Calculated properties

Calculations on SrLa$_{8}$Zr$_{7}$N$_{16}$ (03$\bar{1}$) in P$\bar{1}$ with DFT-r2SCAN yield a surface formation energy of 0.86 J/m².